DFT results

orthorhombic Ac2Al4Cd3Mg [C222, #21], spin-orbit: if heavy by the Boltzmann equation for a metal (on r2SCAN's electron-phonon coupling, with PBEsol's spin-orbit correction) => r2SCAN electron-phonon resistivity at 300 K, SOC-corrected where applicable 16.42 μΩ·cm, minimum over directions of the phonon-limited resistivity ρ at 300 K (r2SCAN, with SOC correction if any) 14.75 μΩ·cm, r2SCAN electrical resistivity anisotropy ratio (max/min, including any SOC correction) 1.32, conduction-electron mean free path at 300 K calculated with r2SCAN plus any correction for spin-orbit interaction 14.9 nm, τ_Drude (300 K, r2SCAN, SOC-corrected where applicable) 17.6 fs, electrical resistivity of a square nanowire 8 nm wide at 300 K (r2SCAN, with any SOC correction) 34.3 μΩ·cm
monoclinic Cr5GaSe8 [C2/m, #12] by r2SCAN meta-GGA => modulus of rigidity 28 GPa, Young's modulus of elasticity 72 GPa
TaBO4 [I41/amd], temperature: 300 by Boltzmann equation in the hybrid HSE06 => orientationally averaged κph at T = 300 K from the BTE with HSE06 force constants 48.43 W m-1 K-1, lattice thermal conductivity along the least conductive direction at 300 K (BTE, HSE06) 44.77 W m-1 K-1, κL anisotropy (max/min) at 300 K from the HSE06 phonon BTE 1.25, avg. phonon linewidth/frequency (300 K, BTE, HSE06) 0.62 %, HSE06 BTE fraction of phonon thermal conductivity arising from intermode tunneling at 300 K 0.94 %
orthorhombic Ge2Sc [Cmcm, #63] by r2SCAN meta-GGA => magnetic moment 0.00 μ_B/atom
Dy2WO6 [C2/c] by HSE06 hybrid DFT (remark: 4f levels left out) => theoretical bandgap energy 4.00 eV
OsV2S6 [P63/mcm] by r2SCAN+rVV10 => mean atomic volume 17.4 Å3/atom
Si2C [P43212], (101) surface by r2SCAN meta-GGA => VBM depth below vacuum 5.38 eV
orthorhombic Ca2OSiY [Pnma, #62] by r2SCAN meta-GGA => ρ_calc 3.46 g/cc, energy above the lowest-energy combination of other phases 155 meV/atom, cohesive energy Ec 4.68 eV/atom, total density of states (TDOS) at EF 0.64 per eV per atom